Formula & Space group & System & Method & Remark & Result \\
\hline
reaction SiH* → H* + Si* on Si-terminated Mo3Si(110) precovered with 17.7 F per nm² & - & slab cell with a surface area of 1.35 nm² & optB88-vdW//rev-vdW-DF2 & not checked against measurements; the surface itself rearranges; the layer rearranges into a higher form than its reference, and a lower one may exist; an adsorbed state may be short-lived & energy of reaction with all species adsorbed separately 1.15 eV \\
Cu(P(CH3)3) adsorbed on Al-terminated θ-CuAl2(001) precovered with 10.9 Al per nm² & - & 1.83 nm² cell & r²SCAN+rVV10//rev-vdW-DF2 & the same calculation in rev-vdW-DF2 missed its lab check on clean surfaces & formation energy ΔEf with respect to solid copper and gaseous CH4, PH3 and H2 -0.59 eV \\
aqueous cleavage of the Sn-O bond of Sn(OH)3-OIn(OH)2(H2O) (a cluster model of an oxide of In, Ga, Zn or Sn, such as IGZO or ITO) by water & - & extra explicit H2O: 3, medium: pure water, reaction: hydrolysis & ωB97M-V/C-PCM//B3LYP-D4 & this method missed its lab check; the change with temperature is unreliable; the metal has fewer neighbors than in many solids, so may react far more easily than its film; the metal may hold too few waters; ωB97M-V's barriers on metals are below measured ones; forms with a further bridge, which can be much lower, were left out & log10(k_Eyring/s⁻¹) per bond at 80 °C in pure water 6.8; log10(k_Eyring/s⁻¹) per bond at 160 °C in pure water 8.2 \\
amorphous oxide of Ga and Zn in the atomic ratio 1:2 & - & O atom (bonded to 2 Ga and 1 Zn at 1.82 to 1.95 Å), quenched, defect-free, sample ID 6 & LAK on r²SCAN geometries & such values missed their lab check; a learned potential made the glass & ¹⁷O QCC (C_Q) 4.48 MHz \\
Nb substituting for one Ti atom 2.2 Å below the (100) surface of TiN & - & - & rev-vdW-DF2 & this method missed its lab check on pure metals; run without spin, though it may be magnetic & E_f(Nb_Ti) with respect to solid Nb and Ti 1.51 eV \\
bare wurtzite ZnO(10-10) & - & ordered monolayer of the sulfonic acid C4H10O3S (R-SO3H → RSO3* + H*, R = butyl, H* on a surface anion), 3.98 molecules per nm², 2 per cell & r²SCAN+rVV10 on rev-vdW-DF2 geometries & not checked against measurements & grafting energy per molecule from the vapour onto the ungrafted surface (favourable when negative) -3.07 eV \\
clean Cu(111) surface & - & adsorbed product of the step Et* → CH2=CH2* + H* (earlier: Et is adsorbed alone), adsorbed at a surface density of 1.14 × 10¹⁴ per cm² & r²SCAN on r²SCAN+rVV10 geometries & the product may have lower forms & work function after adsorption 4.22 eV \\
amorphous InGaZnO4 (cooled at 3 K/ps) & - & Ga atom (bonded to 4 O; 2.78 Å from the defect) at an O vacancy with one H 2.9 Å away (charge -1; as H on metal; the missing O was bonded to 3 In; the metals nearest to the vacant site are In at 1.9 Å, In at 1.9 Å, In at 2.0 Å, Zn at 2.9 Å and Ga at 3.5 Å) & r2SCAN meta-GGA & such values missed their lab check; a learned potential made the glass; metals trap two of the electrons, and in HSE06 such forms are almost never as stable as charge +1; includes a lasting rearrangement of the glass & nuclear quadrupole coupling constant C_Q of ⁷¹Ga 16.1 MHz; electric-field-gradient (EFG) asymmetry η 0.55 \\
W & Pm-3n, No. 223 & molybdenum at a substitutional site, energetically preferred site among the inequivalent ones & RPBE on r²SCAN geometries & not checked against measurements & solution energy of Mo relative to bulk Mo 0.06 eV \\
pristine (0001) facet of β-phase Si3N4 & - & Hf atom (bonded to 4 N, and to 3 N of the surface) of intact adsorbed Hf(NEtMe)4, adsorbed at a surface density of 0.67 × 10¹⁴ per cm² & PBEsol ΔSCF on r²SCAN+rVV10 geometries & not checked against measurements; the surface is metastable, as it has a lower form; partly dissociated, with a bond stretched by over 18%; less sure, as electrons probably drifted into a level that the hole pulls down; less sure for a transition metal in a compound & chemical shift of the Hf 4f7/2 binding energy relative to hafnium bonded to 4 nitrogen atoms in gaseous tetrakis(ethylmethylamido)hafnium 1.89 eV \\
ZrN & Fm-3m, No. 225 & palladium diffusion via vacancies, replacing nitrogen, with a nitrogen-site vacancy as its partner & PBEsol on r²SCAN geometries & not checked against measurements; activation energies built on it missed their lab check & activation energy for migration in three dimensions 3.41 eV; maximum saddle-point energy of the dopant-moving jumps, with the lowest dopant–vacancy pair as zero 2.52 eV \\
hydroxylated monoclinic HfO2(-111), with 2.3 terminal OH and 2.3 bridging OH per nm² & - & band of the Mo-Cl stretch of Cl bonded to Mo (mixed with the Hf-O stretch of O bonded to Hf and Mo; Hf-O stretch of OH bonded to two Hf; 2 modes per cell) at the reacting site after the step O-H* + MoO2Cl2 → O-MoO2Cl* + HCl, 1.3 nm² cell & rev-vdW-DF2 & such values missed their lab check in r2SCAN+rVV10; the product may have lower forms; less sure, as it couples to atoms that were held & harmonic freq. (intensity-weighted avg.) 404 cm⁻¹ \\
C on O's site near the interface of amorphous HfO2 on amorphous InGaZnO4 & - & 1.0 Å into the amorphous InGaZnO4 from interface 2 & r2SCAN meta-GGA & one site in one model; shallow levels aren't counted; includes a wider rearrangement of the stack & stable charge state q for any EF in the a-InGaZnO4 gap 6 e \\
gaseous IF5 & - & name: iodine pentafluoride & binary-encounter-Bethe (BEB) theory on G0W0 levels//ωB97X-D3(BJ) & not checked against measurements & electron energy E_max at peak ionization cross section 112 eV \\
single Pd adatom on the Mo(211) surface & - & - & transition-state theory on r²SCAN+rVV10 & this method missed its lab check on barriers; the slab's magnetism may be an artefact & adatom hop rate per path along the second-easiest diffusion direction at 25 °C 3.5e-10 s⁻¹; adatom hop rate per path along the second-easiest diffusion direction at 100 °C 7.9e-06 s⁻¹; adatom hop rate per path along the second-easiest diffusion direction at 250 °C 0.71 s⁻¹; adatom hop rate per path along the second-easiest diffusion direction at 400 °C 400 s⁻¹ \\
α-Al2O3 & R-3c, No. 167 & iridium at the aluminum position, charge +1, spin 1/2, about C3 symmetry, nucleus: Al with 6 O at 1.81 to 2.07 Å, 2.72 Å from the atom with the most spin & PBEsol on HSE06 geometries & - & ²⁷Al quadrupolar coupling constant 7.25 MHz; site spin magnetisation (Voronoi-cell integration) 0.004 electrons \\
amorphous InGaZnO_x (In/Ga/Zn molar ratio 1/3/6) & - & O atom (bonded to 2 Ga and 1 Zn; 2.72 Å from the defect) at an O vacancy holding one H (charge -1; as H on metal; the missing O was bonded to 1 Ga and 3 Zn; nearest metals Ga at 1.8 Å, Zn at 2.0 Å, Zn at 2.0 Å, Zn at 2.6 Å and In at 3.3 Å) & HSE06 on r²SCAN geometries & such values missed their lab check; a learned potential made the glass; it may ionize in a larger cell; metals trap two of the electrons, and in HSE06 such forms are almost never as stable as charge +1 & ¹⁷O QCC (C_Q) 4.54 MHz \\
molybdenite (MoS2) & P63/mmc, No. 194 & carbon at the sulfur position neighboring fluorine at the sulfur position, 2H polytype, at the measured lattice, charge 0, C3v symmetry, local vibrational mode: the 2nd highest of 2, 2-fold degenerate & r2SCAN meta-GGA & - & harm. freq. 629 cm⁻¹; harmonic frequency from the reduced set of displacements used to compare functionals 633 cm⁻¹; harmonic LVM frequency (defect carbon as ¹³C instead of ¹²C) 606 cm⁻¹ \\
unbroken Si-O bond near the interface of monoclinic HfO2(001) on top of amorphous SiO2 & - & 0.6 Å into the amorphous SiO2 from interface 1, total charge 0, reaction: Si-O + NH3 → Si-NH2 + H-O & r2SCAN meta-GGA & one path at one site in one model; the bonds that change differ from those named; more than one step, with one saddle converged; only H's modes are counted, with one too many at the saddle; not checked against measurements & forward-barrier shift from zero-point motion with hydrogen -0.104 eV; ZPE correction to Ea,fwd with D in place of H -0.074 eV; change in reverse barrier height due to zero-point energy, H case -0.066 eV; zero-point energy correction to the reverse barrier for deuterium -0.046 eV; ΔE_ZPE (reaction, H) -0.038 eV; zero-point energy contribution to ΔE of reaction, with deuterium -0.027 eV \\
third transition state in the aqueous cleavage of the Si-O bond of Si(OH)3-OGe(OH)3 (a cluster model of SiGe's oxide) by HF with HCl & - & 3 further explicit waters, etchant at 1 mol/L, its parts already together, associative path; at this point: Si-O breaks & ωB97M-V/SMD//B3LYP-D4 & - & Si–O(leaving group) Wiberg bond index 0.20; intrinsic atomic orbital partial charge on the central silicon atom 1.98 e; charge of the departing O atom in the intrinsic atomic orbital basis -0.82 e \\
reaction Ni(Me-amd)2* → Ni(CH3NC(CH3)NCH2)(Me-amd)* + H* on Al/Ni-terminated NiAl(110) precovered with 2.4 Me-amd per nm² & - & 1.64 nm² cell, Me-amd: N,N'-dimethylacetamidinate & r²SCAN+rVV10//rev-vdW-DF2 & the same calculation in rev-vdW-DF2 missed its lab check on clean surfaces' barriers; an adsorbed state may be short-lived & forward activation barrier from the adsorbed reactant 1.08 eV \\
NbAs & I41md, No. 109 & substrate-free layer, 0.68 nm thick, parallel to the (112) plane, 6-atomic-layer slab with inequivalent surfaces, ordered O overlayer adsorbed on the Nb-terminated top at a coverage of 3.2 atoms nm⁻², current in the [1-10] direction at 300 K, from atomic-sphere projections & r2SCAN meta-GGA & magnetic here, unlike the bulk, perhaps spuriously; functionals differ widely on its moments; very sensitive to the Fermi level & fraction of the ballistic conductance carried by the adsorbed O atoms 1.4 %; ballistic conductance projected onto layer 1 from the top (Nb), normalised to the total 39.9 %; ballistic conductance projected onto layer 2 from the top (As), normalised to the total 3.9 %; ballistic conductance projected onto layer 3 from the top (Nb), normalised to the total 20.3 %; ballistic conductance projected onto layer 4 from the top (As), normalised to the total 2.3 %; ballistic conductance projected onto layer 5 from the top (Nb), normalised to the total 28.5 % \\
gaseous SiF3(OtBu) & - & name: (tert-butoxy)trifluorosilane & CCSD(T)//ωB97X-D3(BJ) & not checked against measurements & ionization energy without geometry relaxation 11.42 eV; IP_ad 10.30 eV; adiabatic electron affinity for forming the anion as weakly bound fragments 0.14 eV; vertical photodetachment energy of the anion (loosely associated fragments) 3.37 eV \\
α-quartz SiO2 & P3221 & C on Si's site next to interstitial F, net spin 0 μB at charge +1 and 1 μB at charge 0 & DD-r²SCAN & the same atoms are lower as another defect; it has rearranged away from the named sites & trap level Et − Ev (0/+1) 4.44 eV; trap depth Ec − Et (0/+1) 6.14 eV \\
Bi diffusion along the Σ11 (113)[1-10] symmetric tilt grain boundary in fcc Ir & - & - & r2SCAN meta-GGA & this method missed its lab check & substitutional bismuth energy relative to the most stable bismuth state there 0.23 eV; energy of the Bi–vacancy pair on the Ir lattice sites above the Bi ground-state configuration there 0.00 eV \\
4H-SiC & - & beryllium at the carbon position, 4H polytype, charge +3, spin 1/2, on the quasi-cubic site of C, about C1 symmetry, nucleus: Si with 3 C at 1.85 to 1.88 Å, with the most spin & DD-PBE0 on HSE06 geometries & the isotropic part lacks core polarization & isotropic part of the ²⁹Si hyperfine tensor -141 MHz; A_dip(²⁹Si) (A∥ = A_iso + 2A_dip) -26.4 MHz \\
reaction [CH3][N]1[SiH2]2[N]([CH3])[C]12[CH3]* → cyclo[C(CH3)N(CH3)SiH2N(CH3)]* on Ni/Si-terminated NiSi(010) (axes b < a < c) & - & - & harmonic transition-state theory on optB88-vdW//rev-vdW-DF2 & the same calculation in rev-vdW-DF2 missed its lab check on barriers; a bond is so stretched that an adsorbate may be little more than its pieces; further bonds break past the saddle & log10 k_fwd (s⁻¹) at 200 °C 9.0; log10 k_fwd (s⁻¹) at 300 °C 9.8; log10 k_fwd (s⁻¹) at 400 °C 10.3 \\
RuSi & Pm-3m, No. 221 & rhodium diffusion via vacancies, at a Si lattice site with a paired Si vacancy, rich limits bounded by the pure elements or by spontaneously forming vacancies, no competing compounds included & PBEsol on r²SCAN geometries & the same calculation in r2SCAN missed its lab check; an upper bound; diffusion in real samples may be far faster & Ea for diffusion, equilibrium cv, Ru-rich 2.12 eV; Ea for diffusion, equilibrium cv, Si-rich 3.04 eV \\
clean Ru(0001) surface & - & band of the Ru-C stretch of CH2 bonded to C and Ru (mixed with the skeletal bend at CH bonded to two C, Pt and Ru; one mode per cell) at the reacting site after the step Pt(MeCp)Me3 → C9H15Pt* + H* (Pt(MeCp)Me3 dissociates at a C-H bond of the ring's methyl), 1.0 nm² per periodic cell & DFT (PBEsol) & such values missed their lab check in r2SCAN+rVV10; the product may have lower forms & harm. freq. 476 cm⁻¹ \\
wurtzite-type AlN with lithium substituted on 12.5% and silicon on 25% of the cation sites & - & zero pressure, single Al30Si12Li6N48 SQS realization, uniform (no nucleation or domain walls) switching through the layered hexagonal structure & r2SCAN meta-GGA & the same calculation in r2SCAN+rVV10 missed its lab check; real films switch at far lower fields & forward-switching intrinsic Ec, from the steepest gradient of the energy–polarization path 31.8 MV/cm; backward-switching intrinsic Ec, from the steepest gradient of the energy–polarization path 31.8 MV/cm \\
BCl2⁻ + NC4H8 channel of dissociative attachment to BCl2(NC4H8) in the gas phase & - & ligand: pyrrolidino & ωB97M-V//ωB97X-D3(BJ) & not checked against measurements & 0 K thermochemical threshold energy 4.04 eV \\
zinc-blende GaAs & F-43m & Pt on Ga's site, charge 0, spin 3/2, about Td symmetry, nucleus: Ga with 4 As at 2.45 to 2.46 Å, 3.99 Å from the atom with the most spin, mean of 12 alike & DD-PBE0 on HSE06 geometries & the ground state is unsure & site spin magnetisation (Voronoi-cell integration) 0.028 electrons \\